{"formula": "TaV2Pt8", "sg": "No. 12", "xc": "r²SCAN", "largest sphere-integrated spin magnetic moment [μ_B]": 1.20}